Calculated properties

1. La2O2Se (space group I4/mmm), -0.5% biaxial strain in the (001) plane: r2SCAN strain along the (001) plane normal 0.288 %